Calculated properties

formula	system	method	remark	O 1s binding energy shift without final-state effects, relative to the O average in the defect-free film [eV]	initial-state O 1s core-level shift (CLS) from the same atom's binding energy in the pristine structure [eV]
amorphous InGaZnO₄	O atom (bonded to 3 Ga; 2.43 Å from the defect) at interstitial H (charge -1; as a hydroxyl; nearest metals In at 2.5 Å, Ga at 2.6 Å, Ga at 2.7 Å, In at 2.8 Å and Ga at 2.9 Å)	r2SCAN	not checked against measurements; a learned potential made the glass; metals trap two of the electrons, and in HSE06 such forms are almost never as stable as charge +1; without the cell's charged background, about 0.2 eV higher per unit of positive charge; with the core hole its sign may differ	0.27	0.22